Calculated properties

* hydroxylated monoclinic HfO2(-111), with 2.3 terminal OH, 2.3 bridging OH and 2.3 H2O per nm², adsorbed product of the step O-H* + GaMe3 → O-GaMe2* + CH4, coverage 0.76 per nm²: r2SCAN on r2SCAN+rVV10 geometries (remark: the product may have lower forms) ΔE_vac relative to the adsorbate-free surface 0.07 eV
* alpha-quartz SiO2 (P3221), As on Si's site next to S on O's site, charge 0, spin 1/2, about C1 symmetry, nucleus: Si with 4 O at 1.61 to 1.62 Å, 3.96 Å from the atom with the most spin: r2SCAN on HSE06 geometries spin density integrated over the atom's Voronoi cell 0.003 electrons